Calculated properties

## HfOsSi (P-62m), r2SCAN structure
r2SCAN + Boltzmann transport with a constant mean free path results
remark: not checked against measurements
transverse orbital magnetoresistance Δρ/ρ (averaged over three axes, with field times mean free path at 100 T nm): 1.6 %
transverse orbital magnetoresistance Δρ/ρ (averaged over three axes, with field times mean free path at 1000 T nm): 54 %
longitudinal orbital magnetoresistance Δρ/ρ (averaged over three axes, with field times mean free path at 100 T nm): 0.72 %
longitudinal orbital magnetoresistance Δρ/ρ (averaged over three axes, with field times mean free path at 1000 T nm): 13 %

## Pt3Sb (I4/mmm, No. 139), r2SCAN structure
LAK + Boltzmann transport with a constant mean free path results
remark: not checked against measurements
transverse orbital magnetoresistance Δρ/ρ (averaged over three axes, with field times mean free path at 100 T nm): 0.99 %
transverse orbital magnetoresistance Δρ/ρ (averaged over three axes, with field times mean free path at 1000 T nm): 48 %
longitudinal orbital magnetoresistance Δρ/ρ (averaged over three axes, with field times mean free path at 100 T nm): 0.20 %
longitudinal orbital magnetoresistance Δρ/ρ (averaged over three axes, with field times mean free path at 1000 T nm): 5.0 %

## NaPt3O4 (Pm-3n, No. 223), r2SCAN structure
PBEsol + Boltzmann transport with a constant mean free path results
remark: not checked against measurements
transverse orbital magnetoresistance Δρ/ρ (averaged over three axes, with field times mean free path at 100 T nm): 1.6 %
transverse orbital magnetoresistance Δρ/ρ (averaged over three axes, with field times mean free path at 1000 T nm): 36 %
longitudinal orbital magnetoresistance Δρ/ρ (averaged over three axes, with field times mean free path at 100 T nm): 0.22 %
longitudinal orbital magnetoresistance Δρ/ρ (averaged over three axes, with field times mean free path at 1000 T nm): 2.6 %

## Ba7Al4Ge9 (Fmm2, No. 42), r2SCAN structure, axes c < a < b
LAK + Boltzmann transport with a constant mean free path results
remark: not checked against measurements
transverse orbital magnetoresistance Δρ/ρ (averaged over three axes, with field times mean free path at 100 T nm): 3.8 %
transverse orbital magnetoresistance Δρ/ρ (averaged over three axes, with field times mean free path at 1000 T nm): 100 %
longitudinal orbital magnetoresistance Δρ/ρ (averaged over three axes, with field times mean free path at 100 T nm): 1.4 %
longitudinal orbital magnetoresistance Δρ/ρ (averaged over three axes, with field times mean free path at 1000 T nm): 22 %

## LiIn (Fd-3m), r2SCAN structure
r2SCAN + Boltzmann transport with a constant mean free path results
remark: not checked against measurements; the lattice has imaginary phonons at 295 K in one or more functionals
transverse orbital magnetoresistance Δρ/ρ (averaged over three axes, with field times mean free path at 100 T nm): 4.7 %
transverse orbital magnetoresistance Δρ/ρ (averaged over three axes, with field times mean free path at 1000 T nm): 140 %
longitudinal orbital magnetoresistance Δρ/ρ (averaged over three axes, with field times mean free path at 100 T nm): 2.7 %
longitudinal orbital magnetoresistance Δρ/ρ (averaged over three axes, with field times mean free path at 1000 T nm): 57 %

## La2Ru3Ge5 (Ibam), r2SCAN structure, axes c < a < b
LAK + Boltzmann transport with a constant mean free path results
remark: not checked against measurements
transverse orbital magnetoresistance Δρ/ρ (averaged over three axes, with field times mean free path at 100 T nm): 6.5 %
transverse orbital magnetoresistance Δρ/ρ (averaged over three axes, with field times mean free path at 1000 T nm): 160 %
longitudinal orbital magnetoresistance Δρ/ρ (averaged over three axes, with field times mean free path at 100 T nm): 2.9 %
longitudinal orbital magnetoresistance Δρ/ρ (averaged over three axes, with field times mean free path at 1000 T nm): 30 %

## LaIrIn2 (Cmcm, No. 63), r2SCAN structure, axes a < c < b
HSE06 + Boltzmann transport with a constant mean free path results
remark: not checked against measurements
transverse orbital magnetoresistance Δρ/ρ (averaged over three axes, with field times mean free path at 100 T nm): 1.7 %
transverse orbital magnetoresistance Δρ/ρ (averaged over three axes, with field times mean free path at 1000 T nm): 39 %
longitudinal orbital magnetoresistance Δρ/ρ (averaged over three axes, with field times mean free path at 100 T nm): 0.63 %
longitudinal orbital magnetoresistance Δρ/ρ (averaged over three axes, with field times mean free path at 1000 T nm): 16 %

## NiBi2 (C2/m, No. 12), r2SCAN structure, axes b < c < a
HSE06 + Boltzmann transport with a constant mean free path results
remark: not checked against measurements
transverse orbital magnetoresistance Δρ/ρ (averaged over three axes, with field times mean free path at 100 T nm): 2.1 %
transverse orbital magnetoresistance Δρ/ρ (averaged over three axes, with field times mean free path at 1000 T nm): 60 %
longitudinal orbital magnetoresistance Δρ/ρ (averaged over three axes, with field times mean free path at 100 T nm): 1.1 %
longitudinal orbital magnetoresistance Δρ/ρ (averaged over three axes, with field times mean free path at 1000 T nm): 26 %